First-principles data

formula & space group & case & functional & result \\
\hline
ordered TiGe₀.₅Si₁.₅ & C222 & +2.4% strain along the [001] axis, no transverse cell relaxation & PBE & density of electronic states g(E) within roughly 0.4 eV on either side of the Fermi level 0.379 states/eV per atom; energy relative to the unstrained structure 6.401 meV/atom; tension-positive uniaxial stress 6.142 GPa \\
MoW₂NbS₈ & Pmm2 & - & rev-vdW-DF2 & density of electronic states g(E) within roughly 0.4 eV on either side of the Fermi level 0.234 states/eV per atom \\